Computed values

Crystal	Case	Method	Remark	Preferred charge state for a Fermi level at the Si valence-band edge [e]	q(EF = EC), Si [e]
N on Si's site near the interface of SiO2 on Si(001) (model 2)	3.1 Å into the Si from interface 1	HISS	one site in one model; shallow levels aren't counted	1	-1
P on Si's site with added H near the interface of HfO2/SiO2 on Si(001)	7.2 Å deep in Si, interface 1, top SiO2/Si(001) interface	HISS	one site in one model; shallow levels aren't counted; the passivant doesn't stay bonded at the defect	2	0.00